{"compound": "tetragonal ZrTa₄", "space_group": "I4/m", "system": "Nb_{Ta} center, 1-in-20 replacement", "method": "PET-MAD-S 1.6 (machine-learned potential)", "ΔE_sub [eV]": -0.06}
{"compound": "orthorhombic AsS", "space_group": "P2₁2₁2₁", "system": "Cl_{S} center (site 1 of 2), 1-in-16 replacement", "method": "HSE06+D3(BJ)", "ΔE_sub [eV]": 0.15}
{"compound": "rhombohedral BiAlO₃", "space_group": "R3c", "system": "Sb_{Al} center, 1-in-8 replacement", "method": "r²SCAN+D3(BJ)", "ΔE_sub [eV]": 7.92}
{"compound": "orthorhombic InGaSb₂", "space_group": "C222", "system": "Si_{In} center, 1-in-8 replacement", "method": "r2SCAN", "ΔE_sub [eV]": 1.06}
{"compound": "monoclinic TaWSi₄", "space_group": "C2/m", "system": "Ge_{Si} center (next to 5 Si, 4 Ta and 1 W), 1-in-24 replacement", "method": "TM", "remark": "doubtful: it includes the strain energy of another functional's geometry", "ΔE_sub [eV]": 0.56}
{"compound": "triclinic LaY₂Sc₃O₉", "space_group": "P1", "system": "Ca_{Y} center (site 1 of 2), 1-in-4 replacement", "method": "PET-OMat-S+D3(BJ) (machine-learned potential)", "ΔE_sub [eV]": 3.05}
{"compound": "triclinic Cd₆S₄SeTe", "space_group": "P1", "system": "Ga_{Cd} center (next to 3 S and 1 Se), 1-in-24 replacement", "method": "r²SCAN+D4", "ΔE_sub [eV]": 1.07}
{"compound": "monoclinic Ag₂InGaSe₂Te₂", "space_group": "C2", "system": "Bi_{Se} center, 1-in-8 replacement", "method": "r2SCAN", "ΔE_sub [eV]": 1.77}